Calculated properties

* Mo(110) on MgTiO₃(101̄4): r²SCAN+rVV10 spacing 1.47 Å
* Na(110) (Im3̄m)/Cr₅B₃(101) (I4/mcm): r²SCAN+rVV10 work of separation 1.60 J/m², shortest distance across 2.60 Å, contact potential -1.97 eV
* R-3m LiCoO2(0001) on I-42d CuAlSe2(103): r²SCAN+rVV10 with HSE06 band edges valence offset (film less substrate) -0.0146 eV, conduction offset (film less substrate) 1.93 eV
* ZrAl₃(101) (I4/mmm)/AcBr₃(101̄1) (P6₃/m): r²SCAN+rVV10 with HSE06 band edges (remark: this method failed a lab check: a barrier's change between two metals on one substrate) electron barrier 1.44 eV, hole barrier 3.49 eV
* LiRhO₂(101̄4) (R3̄m)/InP(110) (F4̄3m) stack, coincidence cell 2: r²SCAN+rVV10 with HSE06 band edges valence offset (film less substrate) -0.147 eV, conduction offset (film less substrate) 1.85 eV
* Bi2Te2S on SiH: r²SCAN+rVV10 with HSE06 band edges (remark: this method failed a lab check: barrier for holes) hole barrier from the lower sheet into the upper 0.100 eV
* 2D heterostructure MoSeTe/PtSSe: r²SCAN+rVV10 with HSE06 band edges electron barrier from the lower sheet into the upper 0.397 eV
* Te₂O₅(001) (P2₁)/GaP(110) (F4̄3m): r²SCAN+rVV10 work of separation 1.29 J/m², shortest distance across 1.59 Å, interface dipole 0.299 eV